According to r2SCAN-D4//ωB97X-D3(BJ), the electron-induced dipolar dissociation of gaseous CHFClBr into Cl⁻ and CHFBr⁺ (remark: not checked against measurements) has a 0 K thermochemical threshold energy of 8.13 eV.
According to RPBE at r2SCAN's lattice, N_{O} in alpha-quartz silica (charge 0, C1 symmetry, atom: the defect's N, with 2 Si as neighbours) has a highest local vibrational mode (LVM) frequency with only this atom allowed to move of 943 1/cm.
At the ωB97X-D3(BJ) level, gaseous NiCl2(C2H4)⁺ (doublet, rearranged, cation of: dichloro(ethylene)nickel) shows a d_min(Ni–Cl) of 2.020 angstrom and a d_min(Ni–C) of 1.955 angstrom.
At the r2SCAN meta-GGA level, regular Al-O bond near the a-Al2O3/a-InGaZn4O7 interface (2.9 Å into the amorphous Al2O3 from interface 1, total charge 0, reaction: Al-O + H2O → Al-OH + H-O) (remark: one path at one site in one model; the bonds that change differ from those named; not checked against measurements) shows a ΔE_rxn of 0.43 eV.
At the CCSD(T)//ωB97X-D3(BJ) level, the gas-phase DEA pathway of SnCl2(CO) with SnCl2⁻ as the ionic fragment and CO as the neutral fragment (remark: not checked against measurements) shows a 0 K thermochemical threshold energy of -1.42 eV.
According to PBEsol (partly with r2SCAN force constants) + T-matrix and Boltzmann transport, Cu_{C} in beta-silicon carbide (q = +3, Cu displaced from the lattice site on relaxation, similar to a vacancy–interstitial complex, without phonon–carrier scattering) (remark: the same calculation in r2SCAN missed its lab check on dopants that give free carriers; the defect's scattering is probably a little low; may not be converged in the phonon mesh; from a small supercell, whose images affect the defect strongly) has a lattice thermal conductivity κL (300 K, 1e17 defects/cm³) of 479 W/mK, a lattice thermal conductivity κL (300 K, 1e18 defects/cm³) of 447 W/mK, a phonon thermal conductivity at 300 K and a defect density of 1 × 10¹⁹ cm⁻³ of 328 W/mK and a 300 K lattice thermal conductivity at a defect density of 1E20 cm-3 of 159 W/mK.
At the r2SCAN meta-GGA level, a Ga atom (bonded to 5 O; 2.99 Å from the defect) at interstitial H (charge +1; as a hydroxyl; nearest metals In at 2.4 Å, Zn at 2.5 Å, Zn at 2.6 Å, In at 2.6 Å and Ga at 2.7 Å) in amorphous InGaZnO4 (remark: such values missed their lab check; a learned potential made the glass) shows a ⁷¹Ga quadrupole coupling C_Q (eQV_zz/h) of -18.1 MHz and a η (EFG) of 0.28.
At the r2SCAN+rVV10 level, AlMe2Cl adsorbed on fluorinated anatase TiO2(101), with 5.2 terminal F and 5.2 bridging F per nm² (coverage 0.86 per nm², intact) (remark: a bond of the surface opens) shows a q_ads (Bader, net) of 0.27 e and an adsorption-induced vacuum level shift of -0.39 eV.
At the r2SCAN meta-GGA level, amorphous AlN with one added Li atom (charge state q = +1, lowest-energy site per supercell, averaged over supercells) (remark: this method missed its lab check; a learned potential made the glass) shows a minimum interatomic distance to Li of 1.90 angstrom.
According to r2SCAN meta-GGA, an O atom (of a hydroxyl; neighbours Ga at 1.87 Å (which has 3 O), Zn at 2.03 Å (4 O), Zn at 2.15 Å (4 O); H at 1.020 Å; 1.02 Å from the defect) at an O vacancy holding two H (charge +2; as one H on metal and a hydroxyl; the missing O was bonded to 2 Ga and 1 Zn; nearest metals Ga at 1.8 Å, Ga at 1.9 Å, Zn at 2.3 Å, Zn at 2.7 Å and Zn at 3.6 Å) in amorphous Ga-Zn oxide (Ga:Zn = 1:2) (remark: such values missed their lab check; a learned potential made the glass; the sign means little, as η is near 1) has a ¹⁷O QCC (C_Q) of 4.32 MHz and a η (EFG) of 0.84.
At the transition-state theory on r2SCAN+rVV10 level, the reaction N-H* + HfCl4 → N-HfCl3* + HCl on amorphous Si3N4 with 4.3 F and 4.3 NH per nm² (1.16 nm² cell, gas at 10 Pa) (remark: this method missed its lab check on sticking probabilities; its edge-sharing tetrahedra may be unusually reactive; one patch of a glass that a learned potential made; the slab has a lower form; with estimated vibrations) shows a kB T² d ln k/dT for the reaction from the adsorbed state at 250 °C of 1.09 eV, a log10(A / s⁻¹) for the reaction from the adsorbed state at 250 °C of 13.1, a log k (base 10, k in s⁻¹) for the surface reaction from the adsorbed state at 250 °C of 2.6, a log10 kr (reverse reaction, kr in s⁻¹) at 250 °C of 10.7 and a log10 of the fraction of impinging molecules that react at 250 °C of -5.9.
At the PBE0-D3(BJ) on a saddle from the learned potential OrbMol-v2 level, the gas-phase protolysis Ni(CH2CHCH2)Cp + HCl → Ni(CH2CHCH2)Cl + CpH (remark: not checked against measurements; DFT didn't confirm this saddle) shows a singlet TS electronic energy with respect to the isolated reactants of 45.4 kJ mol⁻¹.
At the r2SCAN+rVV10 level, a rutile-type TiO2–HfO2 superlattice with (100) interfaces (1 and 1 cation planes in turn, stress-free, space group Cmm2, the ideal rutile cell's axes) (remark: not checked against measurements; undoped rutile TiO2 comes out much too soft) shows a mean Ti polar displacement along the a axis of 0.000 angstrom, an average polar displacement of Ti along b of 0.000 angstrom and an avg. Ti polar shift ∥ c of 0.209 angstrom.
At the rev-vdW-DF2 level, the dissociation of adsorbed CH3CN into adsorbed CH2CN and H on Co(0001) (remark: this method missed its lab check) shows an activation energy from the adsorbed reactant of 0.87 eV and a transition-state energy referenced to the vapour-phase reactant of -0.92 eV.
At the r2SCAN+rVV10 level, the etch step (*Ge)(*Si)(*SiCl)SiCl + HCl(g) → (*Ge)(*SiCl)SiCl2 + *SiH (HCl breaking the Si-Si back bond; Ge in place of one of the site's Si neighbours) on Si(100)-(2×1), with one Cl on each dimer atom (1.18 nm² cell) shows an interatomic distance between the newly bonded Si and Cl atoms in the product of 2.05 angstrom and an interatomic distance between the newly bonded Si and H atoms in the product of 1.49 angstrom.
According to transition-state theory on optB88-vdW//r2SCAN+rVV10 (no better than guessing on published processes), the initial uptake of tetraisopropoxohafnium after the inhibitor bis(dimethylamino)dimethylsilane (100 Pa; a layer with a one-molecule gap in each cell wherever it stays) on bare W(110) versus amorphous Si3N4 with 4.3 NH2 and 4.3 NH per nm² (precursor at 10 Pa) (remark: r2SCAN+rVV10 missed its lab check on sticking probabilities; first steps on ideal surfaces, not a film's selectivity; one patch of a glass that a learned potential made; the slab has a lower form; this approach missed its lab check on selectivity; uptake on W(110) may be too high) has a log10(R_W(110)/R_Si3N4) for uptake at 150 °C of 0.0, a log10(R_W(110)/R_Si3N4) for uptake at 250 °C of 0.0 and a log10(R_W(110)/R_Si3N4) for uptake at 350 °C of 0.2.
According to HSE06 hybrid DFT, Co_{C} in C (carbon) (space group Fd-3m) (ground-state configuration in each charge state) has an ε(+1/0) − E_VBM at ΔV/V = -1.5% (hydrostatic) of 1.904 eV, an ε(+1/0) − E_VBM at ΔV/V = +1.5% (hydrostatic) of 1.855 eV, an Ev-referenced +1/0 charge-state transition energy at -2% biaxial strain in the (001) plane, most favourable orientation of 1.645 eV, an Ev-referenced +1/0 charge-state transition energy at +2% biaxial strain in the (001) plane, most favourable orientation of 1.447 eV, a (+1/0) charge transition level above the VBM at -1% strain under uniaxial stress along [110], most favorable defect orientation of 1.794 eV and a (+1/0) charge transition level above the VBM at +1% strain under uniaxial stress along [110], most favorable defect orientation of 1.697 eV.
According to ωB97M-V/SMD//B3LYP-D4, the intermediate in the aqueous cleavage of the Si-O bond of Si(C2H5)(OH)2-OSiH3 (a cluster model of a low-k film or a silane's monolayer) by acid hydrolysis with H3O⁺ (3 further explicit waters, etchant at 1 mol/L, associative path; at this point: adduct) has a WBI(Si–O_leaving) of 0.45, an IAO atomic charge at the Si centre of 1.78 e and an IAO charge q(O) of the leaving atom of -0.86 e.
At the r2SCAN+rVV10 level, a free-standing (0001) film of 5 cation layers cut from layered hexagonal (P63/mmc) GaN (bare slab, Miller indices for a 3.3 × 3.3 × 4.7 Å cell) (remark: this method missed its lab check) shows a Δd_1,2/d_bulk (cation layers counted from the surface, average of both surfaces) of -4.0 % and a Δd_2,3/d_bulk (cation layers counted from the surface, average of both surfaces) of 0.8 %.
According to BEEF-vdW on rev-vdW-DF2 geometries, an ordered monolayer of the alcohol C18H38O (R-OH → RO* + ½ H2, R = octadecyl) on clean W(110) single-crystal surface (3.54 molecules per square nanometre, with 1 in the computational cell) (remark: this kind of calculation missed its lab check; such changes were mostly too negative) has a change in work function after coating (Δφ) of -1.90 eV.
At the binary-encounter-Bethe (BEB) theory on Hartree-Fock orbitals with an ωB97M-V threshold level, gaseous HfS2 (name: hafnium disulfide) (remark: not checked against measurements; Hartree-Fock's electronic state may differ from DFT's) shows a k_ion (Maxwellian electrons, kBT = 2 eV) of 1.1e-15 m³/s, a k_ion (Maxwellian electrons, kBT = 3 eV) of 6.9e-15 m³/s, a k_ion (Maxwellian electrons, kBT = 5 eV) of 3.4e-14 m³/s and a k_ion (Maxwellian electrons, kBT = 10 eV) of 1.4e-13 m³/s.
According to DFT-LDA, wurtzite Al0.67Sc0.33N with La on 16.7% of the cation sites ((0001) film at +1% biaxial strain, one quasi-random Al24Sc16La8N48 cell, single domain) (remark: the same calculation in r2SCAN+rVV10 missed its lab check) has an effective piezoelectric coefficient d33,f of a clamped film along the film normal of 14.61 pm/V.
According to vdW-DF2, tBuNH2 adsorbed on bare NiSi(010), in the setting Pnma, whose b is the shortest axis (intact molecule, surface coverage 0.89 nm^-2) (remark: not checked against measurements; the thin slab distorts; the surface is metastable, as it has a lower form) has an adsorption energy, defined as E(adsorbate/surface) − E(surface) − E(free adsorbate) of -1.07 eV.
According to r2SCAN+rVV10 with HSE06 band edges, Co_{Mo} in 3R-molybdenum disulfide (space group R3m) (at the chemical-potential limit giving the lowest formation energy, Δμ(Co) = -0.9 eV, Δμ(Mo) = -2.31 eV (elemental references)) (remark: not checked against measurements) has a formation energy with the Fermi level at midgap of 2.75 eV.
According to harmonic transition-state theory on r2SCAN+rVV10//rev-vdW-DF2, the reaction SiBrCH3* → SiCH3* + Br* on Si-terminated tetragonal WSi2(112) (remark: the same calculation in rev-vdW-DF2 missed its lab check on barriers) has a 200 °C forward rate constant, log10(k/s⁻¹) of 9.7, a 300 °C forward rate constant, log10(k/s⁻¹) of 10.2, a 400 °C forward rate constant, log10(k/s⁻¹) of 10.5 and a log10 of the reverse reaction rate per site in s⁻¹ at unit coverages and 300 °C of 7.0.
At the r2SCAN meta-GGA level, an O atom (bonded to 4 In; 2.74 Å from the defect) at an O vacancy (charge 0; the missing O was bonded to 4 In; nearest metals In at 1.6 Å, In at 2.0 Å, In at 2.2 Å, In at 2.6 Å and Ga at 3.7 Å) in a-In–Ga–Zn–O with cation ratio In:Ga:Zn = 4:1:1 (remark: such values missed their lab check; a learned potential made the glass; it may ionize in a larger cell; the sign means little, as η is near 1) shows a ¹⁷O QCC (C_Q) of -3.35 MHz and a η (EFG) of 0.98.
According to transition-state theory on r2SCAN+rVV10, the reaction O-H* + Ru(tmm)(CO)3 → O-Ru(CO)3(tmm·H)* (Ru(tmm)(CO)3 = tricarbonyl(trimethylenemethane)ruthenium) at a full inhibitor layer of aniline (bound by aniline + OH* → C6H6N* + H2O; 4.2 per nm²), less one molecule per cell, on amorphous HfO2 with 6.7 OH per nm² (1.19 nm² cell, gas at 10 Pa) (remark: not checked against measurements; one patch of a glass that a learned potential made; the product can fall back, so it assumes a further step that takes 1 s; with estimated vibrations) has a log10 of the site-normalised net rate (s⁻¹) at 150 °C, parallel reactions not considered of -31.3, a log10 of the site-normalised net rate (s⁻¹) at 250 °C, parallel reactions not considered of -26.5 and a log10 of the site-normalised net rate (s⁻¹) at 350 °C, parallel reactions not considered of -24.5.
According to r2SCAN meta-GGA, Al_{i} in CuAu-type InGaAs2 (atomically ordered alloy, minimum-energy site along the migration pathway) (remark: not checked against measurements) has a min eig(Pij), elastic dipole tensor, q = +3, EF − E_VBM = 0 (positive for expansion) of 7.0 eV, an elastic dipole P_mid (intermediate eigenvalue, positive for outward expansion of the crystal), charge +3, EF = VBM of 13.5 eV and a largest principal value of the elastic dipole tensor in charge state +3 with the Fermi level at the VBM (positive for lattice expansion) of 13.5 eV.
According to r2SCAN+rVV10, AlCl3/NH-terminated TiN(111), NH filling the next N layer (intact molecule, surface coverage 1.08 nm^-2) (remark: not checked against measurements; an idealized termination; counts from the monomer, though the vapour can be largely dimers; a bond of the surface opens) has an adsorption energy, defined as E(adsorbate/surface) − E(surface) − E(free adsorbate) of -2.37 eV.
At the LAK on r2SCAN geometries level, β-Ga2O3 (space group C2/m) doped with 1.6×10²¹ cm⁻³ B (4.17% substitution on the Ga sublattice) (dopants: neutral and periodic, site neighbors: 4 O, lattice: undoped r2SCAN, site symmetry: m, SOC: off) (remark: not checked against measurements; another form is close in energy, and other methods may prefer it) shows a computed average energy of the dopant-induced band in the gap above Ev of 0.13 eV, a computed lower edge of the in-gap impurity band relative to the VBM of 0.05 eV, a computed high-energy edge of the impurity band in the forbidden gap, measured from the top of the valence band of 0.15 eV, a filling fraction of the dopant-induced band in the gap of 100 %, a percentage boron character of the dopant-induced band in the gap of 0.0 % and a proportion of the impurity-induced gap states on the boron atom's nearest neighbours of 57 %.
At the LDA on r2SCAN+rVV10 geometries level, a free-standing (001) slab of monoclinic (P21/c) ZrO2 with 6 cation layers (each surface carrying 2 added H2O per 27 Å²) (remark: not checked against measurements) shows a formation energy relative to monoclinic P21/c bulk and gas-phase H2O at 0 K of -108.4 meV per cation.
According to r2SCAN on r2SCAN+rVV10 geometries, the reaction Si-CH3 + NH3 → Si-NH2 + CH4 of one molecule with one Si-CH3 bond in Si27C18O45H54 supercell representing low-k OSG (SiCOH) with 2 terminal methyls per 3 Si (typical-bond average, N = 3) (remark: the same calculation in r2SCAN+rVV10 missed its lab check on reaction energies; the glass is a bond-switching model) has an energy of reaction (referenced to the free gas and pristine glass, with the byproduct desorbed to the gas phase, negative when favorable) of -0.77 eV.